gas-phase dissociative electron attachment e⁻ + TeMe(OSiMe3) → TeMe⁻ + OSiMe3
functional: B2GP-PLYP-D3(BJ)//ωB97X-D3(BJ)
remark: not checked against measurements
thermodynamic threshold energy at 0 K: 1.24 eV

reaction Si(OH)3-Si(SiH3)3 + F⁻ (Si-Si cleavage, aqueous, Si cluster model), plus 3 explicit H2O, etchant conc. 1 M, proceeding associatively
functional: ωB97M-V/SMD//B3LYP-D4
remark: this method missed its lab check
ΔG of the reactant complex vs. separated reactants (25 °C): 14.8 kJ mol⁻¹
relative Gibbs energy of TS1 (Si-F formation, 25 °C, separated reactants taken as zero): 40.8 kJ mol⁻¹
relative free energy ΔG of the adduct IM1 at 25 °C (separated reactants taken as zero): 19.2 kJ mol⁻¹
G(INT2) − G(separated reactants) at 25 °C (bond broken, new group on the center): -13.7 kJ mol⁻¹
Gibbs free energy change at 25 °C from the isolated reactants to the third transition state (transfer of hydrogen): 8.2 kJ mol⁻¹
G(product complex) − G(separated reactants) at 25 °C: -68.7 kJ mol⁻¹

CFO(ads) → CO(ads) + F(ads) on the Pt(111) surface
functional: rev-vdW-DF2
remark: not checked against measurements
reaction energy with each species adsorbed separately: -0.18 eV

ZnInGaO4 (R3m), Sr replacing Zn, charge-neutral defect, ordered configuration, averaged over crystal directions
functional: HSE06 (partly with r²SCAN force constants) + T-matrix and Boltzmann transport
remark: the same calculation in r2SCAN missed its lab check; the real, disordered material conducts heat much less well
number density of defects degrading the 300 K lattice thermal conductivity by 10%: 1.4e+19 per cm³
number density of defects degrading the 300 K lattice thermal conductivity by 50%: 3.5e+20 per cm³

O_i near the a-HfO2/a-InGa3Zn2O8 interface, 1.0 Å into the amorphous InGa3Zn2O8 from interface 2, bonded to 1 Hf + 1 In + 2 O at charge +2, bonded to 2 Hf + 1 In at charge -2, Fermi level at the VBM of amorphous InGa3Zn2O8, against O2 molecules
functional: r2SCAN meta-GGA
remark: one site in one model; the defect moves or rebonds away from this site; not checked against measurements
defect formation energy E_f for q = -1: 2.06 eV

restructured α-cristobalite-phase SiO2(101) with NH2 present, after adsorbing 2.5 HCl per square nanometre, reaction HCl(g) → HCl(surface, split or whole), 1.63 nm² supercell
functional: HSE06//r²SCAN+rVV10
remark: not checked against measurements; the surface is metastable, as it has a lower form
mean differential reaction energy over the range from zero to this coverage: -0.84 eV
ΔE_r averaged over the coverage interval starting at 1.2 nm⁻² and ending at this coverage: -0.96 eV

rearranged F,NH-containing a-Si3N4 surface after replacement of 3.4 N per nm² by 3 F per N, removal of one surface atom as SiF4(g), 1.16 nm² supercell
functional: RPBE//r²SCAN+rVV10
remark: not checked against measurements; a rebuilt layer, which a real surface needn't reach; an upper bound; one patch of a glass that a learned potential made
E_rem, lowest value among the sites found, any ligands sourced from the surface: 1.48 eV

bare CoSi2(111), ending in a Si-Co-Si trilayer, ordered monolayer of the thiol C10H5F17S (R-SH → RS* + ½ H2, R = 1H,1H,2H,2H-perfluorodecyl), 3.28 molecules per nm², 2 per cell
functional: BEEF-vdW on rev-vdW-DF2 geometries
remark: this kind of calculation missed its lab check; such changes were mostly too negative
ΔWF upon coating: -0.02 eV

amorphous In-Ga-Zn oxide (In:Ga:Zn = 1:4:1), Ga atom (neighbours O at 1.84, 1.84, 1.85 and 1.86 Å; nearest metal Zn at 3.02 Å; 2.39 Å from the defect) at interstitial H (charge +1; as a hydroxyl; nearest metals Ga at 2.4 Å, Zn at 2.5 Å, Ga at 3.1 Å, Ga at 3.2 Å and Ga at 3.3 Å)
functional: HSE06 ΔSCF on r²SCAN geometries
remark: not checked against measurements; a learned potential made the glass; includes a lasting rearrangement of the glass; without the cell's charged background, about 0.2 eV higher per unit of positive charge
ΔBE(Ga 2p) relative to the Ga mean in the defect-free film: 0.56 eV

rupture of the Si–N linkage of Si(NH2)3–N(SiH3)2 (a molecular model of silicon nitride) by H3PO4 and H3O⁺ acting together in water, associative reaction path, 1 M etchant as a preformed complex, 3 added explicit waters
functional: ωB97M-V/C-PCM//B3LYP-D4
remark: this method missed its lab check
ΔG of the reactant complex vs. separated reactants (25 °C): -22.0 kJ mol⁻¹
relative Gibbs energy of TS1 (Si-O formation, 25 °C, separated reactants taken as zero): -2.5 kJ mol⁻¹
relative free energy ΔG of the adduct IM1 at 25 °C (separated reactants taken as zero): -85.1 kJ mol⁻¹
G(INT2, adduct) − G(separated reactants) at 25 °C: -56.1 kJ mol⁻¹
free-energy change at 25 °C on going from the isolated reactants to the third transition state (formation of the Si-O bond): -51.1 kJ mol⁻¹
Gibbs energy ΔG at 25 °C of the third intermediate (an adduct) referenced to infinitely separated reactants: -89.0 kJ mol⁻¹

C (Fd-3m), Au on C's site, charge -2, spin 1/2, about Cs symmetry, nucleus: C with 3 C at 1.47 to 1.50 Å and 1 Au at 1.91 Å, 3.07 Å from the atom with the most spin, mean of 2 alike
functional: HSE06 hybrid DFT
A(¹³C) principal value (smallest in magnitude): -2.29 MHz
intermediate-magnitude principal value of the ¹³C hyperfine tensor: -3.48 MHz
¹³C hyperfine tensor eigenvalue with the largest absolute value: 18.0 MHz
core-polarization correction to the ¹³C Fermi-contact hyperfine coupling: -7.80 MHz

M-phase (P21/c) ZrO2 (-111) film with 6 layers of metal ions and vacuum on both sides, with 2 H2O taken up on each face, doped with 1 Ti for Zr per 44 Å² cell, dopants in the outermost cation layer
functional: r²SCAN+rVV10
remark: this method missed its lab check
titanium segregation energy E_seg (zero at mid-film, negative = more stable): -0.189 eV per Ti

attack of aqueous HF2⁻ that breaks the Si–Si bond of the Si cluster model SiH3-SiH3, cluster-continuum, 1 added explicit waters, etchant at 1 M, addition–elimination via an adduct
functional: r²SCAN-D4/SMD//B3LYP-D4
remark: this method missed its lab check; in ωB97M-V/SMD it lies below a neighboring minimum, so is no barrier from that side; the vibrations don't confirm a saddle; with so few waters the separated reactants lie too high, so the etchant seems too reactive
relative Gibbs energy of TS1 (Si-F formation, 25 °C, separated reactants taken as zero): 59.2 kJ mol⁻¹

bixbyite In2O3, Zr–O defect pair (Zr(In)–O(i)), charge 0, spin 1/2, on the In site with 6 O at a mean 2.19 Å, about C1 symmetry, nucleus: Zr with 7 O at 2.01 to 2.23 Å, part of the defect, 2.01 Å from the atom with the most spin
functional: DD-PBE0 on HSE06 geometries
remark: this charge is never the stable one; the isotropic part is numerically unsure by about 3 MHz; the isotropic part lacks core polarization
isotropic hyperfine parameter a for zirconium-91: 11.7 MHz

aqueous [Ge(C3H2O4)2(OH)2]²⁻ ion, octahedral, singlet, ligand bound by 4 carboxyl O; ligand, in any protonation state: malonate
functional: ωB97M-V/SMD//B3LYP-D4 with no outer waters
orbital energy of the HOMO: -9.993 eV
LUMO level (possibly a diffuse orbital): 0.827 eV
continuum solvation energy: -725.3 kJ mol⁻¹
electric dipole moment μ (centre-of-mass origin): 6.71 D

*MoO2I2 → *MoOI2 + *O on Mo(110) predosed with aluminum to 14.3 atoms nm⁻², supercell area of 1.12 nm²
functional: rev-vdW-DF2
remark: this method missed its lab check on clean surfaces' barriers; it may split as it lands
forward activation barrier from the adsorbed reactant: 0.54 eV

monoclinic ZrO2 (P2_1/c), La–Nb defect pair (La(Zr)–Nb(Zr)), lowest-energy configuration for each charge state
functional: r2SCAN meta-GGA
remark: not checked against measurements
P_min (q = 0), lowest principal value of the elastic dipole tensor P_ij (P > 0 for expansion): 7.1 eV
P_2 (q = 0), elastic dipole tensor eigenvalue with P_1 ≤ P_2 ≤ P_3 (positive for expansion): 12.1 eV
elastic dipole tensor, max. principal value (q = 0, > 0 for expansion): 17.4 eV

β-Ga2O3 (C2/m), C–Sn defect pair (C(O)–Sn(Ga)), charge 0, spin 1/2, on the Ga site with 6 O at a mean 2.00 Å and the O site with 3 Ga at a mean 1.87 Å, about Cs symmetry, nucleus: O with 3 Ga at 1.84 to 1.97 Å, 2.95 Å from the atom with the most spin
functional: DD-PBE0 on HSE06 geometries
remark: this charge is never the stable one
¹⁷O isotropic hyperfine coupling constant: -14.8 MHz
¹⁷O anisotropic hfi parameter (A∥ − a)/2: -4.88 MHz
e²qQ/h for ¹⁷O: 6.56 MHz
net spin within the atom's Voronoi cell: 0.034 electrons

wet-etch reaction in which liquid water breaks the Si-Si bond of silicon modeled as a SiF3-SiH(SiH3)2 cluster, pure water, 3 explicit water molecules added, via the associative pathway
functional: ωB97M-V/SMD//B3LYP-D4
remark: this method missed its lab check
ΔE_elec of the reactant complex vs. separated reactants: -28.0 kJ mol⁻¹
electronic energy of the first transition state (Si-O bond formation) relative to the separated reactants: -25.8 kJ mol⁻¹
electronic energy change from the separated reactants to the first intermediate (adduct): -38.4 kJ mol⁻¹
electronic energy of transition state 2, where the silicon–oxygen bond forms, relative to infinitely separated reactants: -17.6 kJ mol⁻¹
electronic energy of the adduct intermediate IM2 with respect to the separated reactants: -36.1 kJ mol⁻¹
electronic energy of the third transition state (Si–O bond breaking with hydrogen transfer) with respect to the isolated reactants: -18.8 kJ mol⁻¹

reaction IrCl(CO)3* → Ir(CO)3* + Cl* on Si-terminated IrSi(011) (axes b < a < c) precovered with 7.6 Cl per nm², supercell area of 1.57 nm²
functional: rev-vdW-DF2
remark: this method missed its lab check on clean surfaces' barriers; the barrier may be far too high, as the path may not begin at the reactant's lowest pose; the layer rearranges into a higher form than its reference, and a lower one may exist; it binds differently on the clean surface
difference in gas-referenced transition-state energy between the covered and clean surfaces (covered − clean): 2.80 eV

alpha-Al2O3 (R-3c), Hf on Al's site next to Zn on Al's site, in its lowest form at each charge
functional: HSE06 hybrid DFT
remark: not checked against measurements
relaxation volume for q = +1, E_F at the VBM: 15.0 Å3
V_rel (q = +1, E_F = CBM): 23.2 Å3

gaseous VCl3(NiPr2), name: trichloro(diisopropylamido)vanadium
functional: ωB97X-D3(BJ)
ZPVE: 5.479 eV

SiH2I2* → SiHI2* + H* on F-precovered, Si-terminated TaSi2(10-12) (15.7 F/nm²), supercell area of 1.53 nm²
functional: rev-vdW-DF2
remark: this method missed its lab check on clean surfaces' barriers; the layer has a lower arrangement that the search missed; the surface itself rearranges; the layer rearranges into a lower form than its reference; the search may have missed a lower arrangement of the layer; may include a further rebuilding of the surface
E_TS relative to the gas-phase reactant: 0.67 eV

clean m-HfO2(001), F atom (bonded to 2 Hf of the surface; one of 2 alike) of reacted XeF2 (split into Xe (on Hf) and 2 × F (on Hf)), adsorbed at a surface density of 0.95 × 10¹⁴ per cm²
functional: HSE06 ΔSCF on r²SCAN+rVV10 geometries
remark: its lab check passed, but had no case like this; the surface is metastable, as it has a lower form; other products may be lower
F 1s core-level binding energy (CLBE, from the surface's pre-adsorption vacuum level, aligned to one measured peak): 690.28 eV